Calculated properties

According to HSE06 hybrid DFT, the (100) surface of EuGa₂Al₂ (#139) (slab thickness = 6.3 Å) (remark: doubtful: it includes the strain energy of another functional's geometry) has a surface energy of 0.95 J/m2.